Computed values

Q: What does PBEsol ΔSCF on r2SCAN+rVV10 geometries give for a surface Ru atom (bonded to 9 Ru, and to O and C of the adsorbate; level with the adsorbate-free surface's top heavy atom) beside reacted RuCpEt(CO)2 (split into C8H10ORu (on Ru) and CO (on Ru)) on uncovered (0001) face of ruthenium (coverage 0.99 × 10¹⁴ cm⁻²) (remark: its lab check passed, but had no case like this; other products may be lower)?
A: The binding energy Eb of the ruthenium 3d5/2 level with respect to the Fermi energy after calibration to one experimental line is 279.79 eV and the Ru 3d5/2 core-level shift with respect to the substrate line is -0.20 eV.

Q: What does PBEsol ΔSCF on r2SCAN+rVV10 geometries give for a surface Ru atom (bonded to H, 6 Al and 4 Ru, and to C of the adsorbate; 0.1 Å above the adsorbate-free surface's top heavy atom; one of 2 alike) beside intact adsorbed (2,4-dimethylpentadienyl)(ethylcyclopentadienyl)ruthenium on pristine RuAl(110) (coverage 1.00 × 10¹⁴ cm⁻²) (remark: its lab check passed, but had no case like this; partly dissociated, with a bond stretched by over 18%; its calibration, in a metal, may not carry over)?
A: The binding energy Eb of the ruthenium 3d5/2 level with respect to the Fermi energy after calibration to one experimental line is 278.79 eV.

Q: What does HSE06 ΔSCF on r2SCAN+rVV10 geometries give for a Ru atom (in HRu; bonded to H, and to 3 O of the surface) of the adsorbed product of the step O-Ru(C5H5)* + H2 → O-RuH* + CpH (earlier: RuCp2 binds at O-H and loses Cp as CpH) on (101) surface of α-cristobalite SiO2 with a single-silanol density of 4.9 nm⁻² (coverage 0.61 × 10¹⁴ cm⁻²) (remark: its lab check passed, but had no case like this; its calibration, in a metal, may not carry over; the product may have lower forms; about the mean of a spin-split line; less sure for a transition metal in a compound)?
A: The Ru 3d5/2 XPS peak position on a binding-energy scale zeroed at the adsorbate-free surface's vacuum level and calibrated with one measured line is 286.59 eV.